Calculated properties

Formula & Space group & System & Method & Onset of strong absorption (10 per μm) [eV] & Reflectance at 589 nm [%] & Refractive index at 589 nm & Extinction coefficient at 589 nm & Refractive index at 193 nm & Extinction coefficient at 193 nm & experiment \\
\hline
Th$_4$N$_2$Sb$_2$SO & C222 & - & sX-LDA & 1.189 & 38.01 & 3.878 & 1.108 & 1.611 & 1.745 & - \\
CuAu-ordered CuInS2 & P-4m2 & +0.8% biaxial strain in the (001) plane & evGW0@r2SCAN & 2.038 & 25.86 & 2.960 & 0.536 & 2.388 & 1.894 & unstrained CuInS2 (chalcopyrite, I-42d): refractive index 2.6 \\